DFT results

Task: estimate the revPBE result for ZrTiSi4 in Amm2.
Answer: density of states within about 0.4 eV of the Fermi level 0.274 states/eV per atom

Q: What does DFT-r2SCAN give for a neutral Hf vacancy defect in HfTa2NbC4 in C2/m (supercell size: 32 atoms)?
A: The density of states within about 0.4 eV of the Fermi level is 0.247 states/eV per atom.

Q: What does DFT-PBEsol give for Lu2Co3Ru3B4 in Cmmm?
A: The density of states within about 0.4 eV of the Fermi level is 0.544 states/eV per atom.

Q: What does DFT-PBEsol give for a substitutional Mn impurity at the Cd site in NaCdO2 in R-3m (doped with 14.3% manganese)?
A: The density of states within about 0.4 eV of the Fermi level is 0.538 states/eV per atom, the spin polarisation near the Fermi level is -61.65 %, the net spin moment of the cell is 2.002 μB and the largest spin moment on one atom is 1.847 μB.

Task: estimate the DFT-r2SCAN result for a substitutional Pd impurity at the Ni site (next to 4 Co, 4 Fe and 4 Ni) in MnFeCo3Ni3 in P4mm (doped with 16.7% palladium).
Answer: density of states within about 0.4 eV of the Fermi level 0.726 states/eV per atom, spin polarisation near the Fermi level -59.90 %, net spin moment of the cell 27.66 μB and largest spin moment on one atom 3.548 μB

Q: What does rev-vdW-DF2 give for I substituting for Te (site 2 of 2) in Hf4TaS6Te4 in P-3m1 (1 in 16)?
A: The density of states within about 0.4 eV of the Fermi level is 0.361 states/eV per atom.

Q: What does DFT-PBEsol give for TiVSi4 in F222?
A: The density of states within about 0.4 eV of the Fermi level is 0.356 states/eV per atom.

Task: estimate the WC result for face-centered cubic platinum (remark: doubtful).
Answer: density of states within about 0.4 eV of the Fermi level 1.491 states/eV per atom

Q: What does DFT-r2SCAN give for InAlNSb in R3m (remark: doubtful)?
A: The density of states within about 0.4 eV of the Fermi level is 0.198 states/eV per atom.

Q: What does SCAN give for Ga substituting for Si (next to 4 C) in Si2CGe in P3m1 (6.25% Ga) (remark: doubtful)?
A: The density of states within about 0.4 eV of the Fermi level is 0.084 states/eV per atom.

Task: estimate the optB88-vdW result for a neutral W vacancy defect in TaWSe4 in P-6m2 (supercell size: 24 atoms).
Answer: density of states within about 0.4 eV of the Fermi level 0.668 states/eV per atom

Q: What does DFT-PBEsol give for a neutral Ga interstitial in Ga2AsSb in P3m1 (supercell size: 36 atoms)?
A: The density of states within about 0.4 eV of the Fermi level is 0.189 states/eV per atom.

Task: estimate the DFT (LDA) result for a 2D slab of Ta3CrTe7Se.
Answer: density of states within about 0.4 eV of the Fermi level 0.436 states/eV per atom, spin polarisation near the Fermi level 16.29 %, largest spin moment on one atom 1.380 μB and energy of mixing from Ta3CrSe8 and Ta3CrTe8 as such sheets -6.365 meV/atom

Task: estimate the DFT-PBEsol result for a substitutional Hf impurity at the Ta site in TaNbCo4 in F-43m (1 out of 4).
Answer: density of states within about 0.4 eV of the Fermi level 1.432 states/eV per atom and largest spin moment on one atom 0.286 μB

Task: estimate the DFT-PBE result for a neutral Si vacancy defect in NbSi2 (niobium disilicide) in P3212 (supercell size: 27 atoms).
Answer: density of states within about 0.4 eV of the Fermi level 0.350 states/eV per atom

Q: What does DFT-PBE give for Ge substituting for Sb in PdSb2 in Pa-3 (12.5% Ge)?
A: The density of states within about 0.4 eV of the Fermi level is 0.401 states/eV per atom.

Task: estimate the rev-vdW-DF2 result for InGaSe2 in P4/mmm.
Answer: density of states within about 0.4 eV of the Fermi level 0.379 states/eV per atom

Task: estimate the rVV10 result for β-Sn in I41/amd.
Answer: density of states within about 0.4 eV of the Fermi level 0.497 states/eV per atom

Q: What does DFT-PBEsol give for a substitutional Mn impurity at the Hf site (site 2 of 2) in Hf4TiC5 in C2/m (1 out of 12)?
A: The density of states within about 0.4 eV of the Fermi level is 0.190 states/eV per atom, the spin polarisation near the Fermi level is 6.75 %, the net spin moment of the cell is 2.486 μB and the largest spin moment on one atom is 2.265 μB.

Q: What does DFT-PBEsol give for Pt2Bi3Sb in R-3?
A: The density of states within about 0.4 eV of the Fermi level is 0.321 states/eV per atom.

Q: What does DFT-PBEsol give for Sn2GeSi in P3m1 (remark: doubtful)?
A: The density of states within about 0.4 eV of the Fermi level is 0.133 states/eV per atom.

Task: estimate the DFT-PBE result for a substitutional Ti impurity at the Na site in CuAu-type NaBi (1 out of 16).
Answer: density of states within about 0.4 eV of the Fermi level 0.404 states/eV per atom, spin polarisation near the Fermi level 15.83 %, net spin moment of the cell 0.929 μB and largest spin moment on one atom 0.941 μB

Task: estimate the AM05 result for a substitutional Ni impurity at the Fe site in ReFeAs in P-62m (doped with 16.7% nickel).
Answer: density of states within about 0.4 eV of the Fermi level 0.799 states/eV per atom, spin polarisation near the Fermi level 1.63 %, net spin moment of the cell 1.276 μB and largest spin moment on one atom 0.720 μB

Q: What does TPSS give for LaAg2 in Fd-3m?
A: The density of states within about 0.4 eV of the Fermi level is 0.990 states/eV per atom.